| formula | space group | system | functional | remark | result |
|---|---|---|---|---|---|
| Ir(111), with a quarter layer of O in fcc hollows (2×2) | - | surface Ir atom (bonded to 9 Ir, and to 2 C of the adsorbate; 1.1 Å below the adsorbate-free surface's top heavy atom; one of 2 alike) beside the adsorbed product of the step RuCp2 → Ru(C5H5)* + C5H5*, coverage 0.98 per nm² | r2SCAN on r2SCAN+rVV10 geometries | the product may have lower forms | Bader charge on Ir in the ground state 0.07 e; q_Bader(Ir) with the core hole (hole charge included) -0.09 e; full span of initial-state Ir 4f7/2 XPS shifts within the set of like atoms (highest − lowest) 0.10 eV |
| reaction Al(Me-amd)(C2H5)2* → Al(Me-amd)(C2H5)* + C2H5* on Al-terminated RuAl(100) | - | Me-amd: N,N'-dimethylacetamidinate | r2SCAN+rVV10//rev-vdW-DF2 | this method puts whole depositions too far uphill | reaction energy relative to isolated adsorbed species, without coadsorbate interactions 0.49 eV |
| gaseous Mo(NMe2)2⁻ | - | quartet, anion of: bis(dimethylamido)molybdenum | B2GP-PLYP-D3(BJ)//ωB97X-D3(BJ) | spin-contaminated | relative electronic energy of the sextet (quartet = 0) 0.39 eV |
| amorphous In-Ga-Zn oxide (In:Ga:Zn = 2:1:1) | - | O atom (bonded to 1 In, 1 Ga and 1 Zn; 3.04 Å from the defect) at an O vacancy holding one H (charge +1; as H on metal; the missing O was bonded to 1 Ga and 2 Zn; nearest metals Ga at 1.9 Å, Zn at 2.0 Å, Zn at 2.8 Å, Zn at 3.0 Å and Zn at 3.3 Å) | DFT-r2SCAN | not checked against measurements; a learned potential made the glass; without the cell's charged background, about 0.2 eV higher per unit of positive charge; with the core hole its sign may differ | initial-state O 1s binding energy relative to the average for oxygen in the defect-free film -0.10 eV; initial-state chemical shift of the O 1s XPS binding energy from the same atom's defect-free value 0.17 eV |
| alpha-gallium sesquioxide | R-3c | Ni replacing Ga (NiGa) | DD-RSH-CAM | this method missed its lab check on levels | PL FWHM (300 K, electron capture, initial charge 0) 0.69 eV |
| AlN in the flat-layer P6_3/mmc-type hexagonal structure (planarity imposed), 41.7% of cation sites occupied by Sc | - | film constrained in plane to the (0001) net of the wurtzite phase, equibiaxial strain -2%, alloy modeled by one Al₂₈Sc₂₀N₄₈ SQS | DFT-r2SCAN | not checked against measurements | lattice constant a 3.241 angstrom; unit-cell edge c 4.609 angstrom |
| (0001) surface of cobalt with all fcc hollow sites occupied by hydrogen atoms | - | reaction SiMe3(NMe2) → SiMe3* + NMe2* (with further changes of bonds; SiMe3(NMe2) = (dimethylamino)trimethylsilane), lateral cell area: 0.84 nm² | rev-vdW-DF2//r2SCAN+rVV10 | r2SCAN+rVV10 missed its lab check on barriers | reaction barrier from the adsorbed state 2.60 eV; ETS relative to the separated reactants 2.02 eV |
| adsorbed ClF₃ on the Si₀.₅Ge₀.₅(100)-2×1 surface with singly H-terminated dimers (one H per dimer atom) | - | 0.82 intact molecules per nm² | HSE06-D3//r2SCAN+rVV10 | not checked against measurements; one random arrangement of the alloy; at best metastable, as a reacted form is lower in r2SCAN+rVV10 | binding energy to the surface (negative if bound) -0.25 eV |
| amorphous HfO₂ surface at a coverage of 6.7 OH per nm² | - | C atom (bonded to O and 2 C, and to O of the surface) of intact adsorbed acetone, surface coverage 0.84 nm⁻² | r2SCAN ΔSCF on r2SCAN+rVV10 geometries | not checked against measurements; one small patch, and a learned potential made the glass; a bond of the surface opens | core-level C 1s binding-energy shift (relative to C bonded to O and 2 C in gaseous acetone) -1.16 eV; initial-state part of the C 1s shift (relative to C bonded to O and 2 C in gaseous acetone) 0.61 eV; final-state (screening) part of the C 1s shift (relative to C bonded to O and 2 C in gaseous acetone) -1.77 eV |
| bond-breaking attack of water aided by F⁻ on the Si–Si bond of the Si model cluster Si(SiH₃)(OH)₂-SiH₃ in aqueous solution | - | microsolvated by 3 extra waters, 1 mol/L etchant, associative route | DLPNO-CCSD(T)/CBS//B3LYP-D4 plus ωB97M-V/SMD solvation | this method missed its lab check; the change with temperature is unreliable | log10 k (Eyring, per bond, k in s⁻¹, 80 °C, 1 M etchant) -0.3 |
| zinc-blende aluminum monophosphide | F-43m | Na replacing Al (NaAl) | DD-RSH-CAM | a charge may not be stable | (2+/+) defect level above the top of the valence band 0.05 eV; (2+/+) defect level below the bottom of the conduction band 2.44 eV |
| the reaction Ti(N(CH3)2)2* + H* → Ti(N(CH3)2)* + HN(CH3)2* on Si-terminated TiSi(210) (axes b < c < a) | - | - | harmonic transition-state theory on optB88-vdW//rev-vdW-DF2 | the same calculation in rev-vdW-DF2 missed its lab check on barriers; a lower minimum lies just before the saddle; only an estimate, as no saddle converged | log10 of the forward rate constant in s⁻¹ at 200 °C, per site at unit coverages -2.5; log10 of the forward rate constant in s⁻¹ at 300 °C, per site at unit coverages 0.2; log10 of the forward rate constant in s⁻¹ at 400 °C, per site at unit coverages 2.2 |
| H-terminated Si(001)-(2×1) except at the reaction site | - | reaction AsH3(g) → AsH2* + H* (dissociative adsorption) at the two atoms of one dimer (bare Si and bare Si), 2.36 nm² slab cell | transition-state theory on HSE06-D3(BJ)//r2SCAN+rVV10 with a CCSD(T) cluster correction | r2SCAN+rVV10 missed its lab check on barriers | log₁₀ of the rate of crossing the barrier from the gas, per free site, in s⁻¹, at p = 1 Torr and T = 400 °C 3.3; log₁₀ of the rate of crossing the barrier from the gas, per free site, in s⁻¹, at p = 1 Torr and T = 600 °C 3.2; log₁₀ of the rate of crossing the barrier from the gas, per free site, in s⁻¹, at p = 1 Torr and T = 800 °C 3.1; log₁₀ of the rate of crossing the barrier from the gas, per free site, in s⁻¹, at p = 1 Torr and T = 1000 °C 3.1; lg(k/s⁻¹), adsorbed state → TS, at 400 °C 8.3; lg(k/s⁻¹), adsorbed state → TS, at 600 °C 9.3 |
| Ta(CH3)Br4 adsorbed on Al-terminated Al3Ta(110) | - | - | rev-vdW-DF2 | - | nearest-neighbor distance from adsorbate Ta to surface Ta 3.05 angstrom; minimum bond length from adsorbed-species tantalum to surface aluminum 3.14 angstrom; minimum bond length from adsorbed-species bromine to surface aluminum 2.48 angstrom; longest intra-adsorbate Ta-Br bond length 2.68 angstrom; Ta–C bond length in the adsorbate 2.29 angstrom; C–H bond length in the adsorbate 1.10 angstrom |
| clean Ru(0001) | - | reaction [C5H14NSi]* + CoCp(CO)2 → C5H5* + [C5H14NSi]Co(CO)2* (CoCp(CO)2 = dicarbonyl(cyclopentadienyl)cobalt) at a full inhibitor layer of (dimethylamino)trimethylsilane (bound by SiMe3(NMe2) → SiC5H14N* + ½ H2; 1.9 per nm²), lateral cell area 1.57 nm², under 10 Pa of gas | transition-state theory on r2SCAN+rVV10 | not checked against measurements; from a constrained structure, not a true saddle; with estimated vibrations | log10 of the first-order pre-exponential factor for reaction of the adsorbed species in s⁻¹ at 250 °C 11.6; common logarithm of the forward reaction rate coefficient (per second, from the adsorbed state) at 250 °C -12.0 |
| reaction TiCpCl3* → Ti(cyclo[CCHCHCHCH])Cl3* + H* on Si-terminated C54-TiSi2(111) precovered with 7.3 CH3 per nm² | - | simulation cell of 1.36 nm² in the surface plane | optB88-vdW//rev-vdW-DF2 | the same calculation in rev-vdW-DF2 missed its lab check on clean surfaces' barriers; the surface itself rearranges; the layer rearranges into a lower form than its reference; counts from the reactant's rearranged layer; the top may be too high, as its layer is in a higher form than the reactant's; may include a further rebuilding of the surface | forward barrier Ea,fwd, referenced to the adsorbed reactant 2.41 eV |